| compound | symmetry | case | theory | remark | result | lab value |
|---|---|---|---|---|---|---|
| normal spinel Fe2ZnO4 | - | - | r2SCANh | - | lattice parameter a 8.413 Å | a = 8.416 Å (spinel) |
| Sr3BaO4 | Cmmm, No. 65 | lanthanum atom occupying a barium lattice site, growth conditions most conducive to defect formation | r2SCAN with HSE06 band edges | further charges may be stable | defect formation enthalpy with the Fermi energy at midgap -1.65 eV | - |
| IrCa3O6 | P2_1/c, No. 14 | - | r2SCAN | - | electric field gradient (EFG) V_zz at iridium nuclei -3.45 ×10²¹ V/m²; iridium electric field gradient (EFG) asymmetry parameter 0.65; unsigned quadrupole coupling constant (QCC) of Ir 68.0 MHz; highest-frequency Ir NQR line 36.4 MHz | - |
| La4SbN2 | Cmcm | - | r2SCAN | - | unsigned quadrupole coupling constant (QCC) of N 0.751 MHz; highest-frequency N NQR line 0.574 MHz | - |
| FeAs4 | C2/m, No. 12 | n-type carriers | HSE06 with spin–orbit coupling | - | thermopower S with 1e+18 carriers/cm³ at 600 K -574 μV K⁻¹; thermopower S with 1e+19 carriers/cm³ at 600 K -384 μV K⁻¹; thermopower S with 1e+20 carriers/cm³ at 600 K -207 μV K⁻¹; thermopower S with 1e+21 carriers/cm³ at 600 K -76 μV K⁻¹ | - |
| tetragonal Cu2CdSnTe4(101)/trigonal germanium dioxide (10-10) heterojunction | - | - | r2SCAN+rVV10 with HSE06 band edges | - | hole barrier from Cu2CdSnTe4 into GeO2 4.92 eV; electron barrier from GeO2 into Cu2CdSnTe4 -0.07 eV | - |
| FeBiO | P2/c, No. 13 | - | r2SCAN+rVV10 | - | absolute value of the spin moment μ_S at the Fe site (SOC included) 3.26 μB | - |
| SnAl2Ca5 | I4/mcm, No. 140 | - | r2SCAN | - | magnetization M 0.00 Bohr magnetons per atom | - |
| Rb2Fe2I7 | Cm | - | r2SCAN+U+rVV10 | - | VBM-referenced center of mass of the occupied I 5p partial DOS -1.26 eV | - |
| Au2FeSc3 | P4/mmm, No. 123 | - | r2SCAN | - | mean Fe spin moment together with the spin it induces in its surroundings 1.18 μB | - |
| Mn7Cr2Zr3 | R-3m, No. 166 | - | r2SCAN | - | Curie temperature T_C 930 K; spin wave stiffness parameter D_sw 1180 meV Å²; exchange stiffness coefficient 16 pJ/m | - |
| Ga2CoFe | I4/mmm, No. 139 | - | r2SCAN | - | T_N 666 K; spin wave (SW) bandwidth W_SW 399 meV; slowest spin-wave velocity v_sw 50 km s⁻¹ | - |
| NaYPO4F | C2/m, No. 12 | oxygen antisite on the fluorine site, growth conditions most conducive to defect formation | r2SCAN with HSE06 band edges | further charges may be stable | formation energy in the +1 charge state with the Fermi level at the valence band maximum 0.43 eV; formation energy in the 0 charge state with the Fermi level at the valence band maximum 1.86 eV; formation energy in the -1 charge state with the Fermi level at the valence band maximum 4.16 eV | - |
| VS2O8 | C2/m, No. 12 | at T = 300 K | r2SCAN+U+rVV10 | - | 100 × τ_4ph⁻¹/τ_total⁻¹ for heat-carrying modes 22; tunnelling contribution as a percentage of thermal conductivity 8 | - |
| tetragonal GeP | I4mm, No. 107 | - | r2SCAN | - | visible light transmittance of a 10 nm film 25 % | - |
| ReHgK2Cl8 | P2/m, No. 10 | - | r2SCAN+rVV10 | - | electric field gradient (EFG) V_zz at mercury nuclei -50.3 ×10²¹ V/m²; mercury electric field gradient (EFG) asymmetry parameter 0.36 | - |